crystal, case, theory, remark, ¹¹⁵In quadrupole coupling C_Q (eQV_zz/h) [MHz]
non-crystalline In–Ga–Zn oxide with [In]:[Ga]:[Zn] = 5:1:3, "In atom (bonded to 6 O; 3.32 Å from the defect) at an O vacancy holding one H (charge +1; as H on metal; the missing O was bonded to 2 In and 2 Zn; nearest metals Zn at 1.8 Å, In at 2.2 Å, In at 2.2 Å, Zn at 2.9 Å and Zn at 3.5 Å)", HSE06 on r²SCAN geometries, "such values missed their lab check, which had only other elements; a learned potential made the glass", -260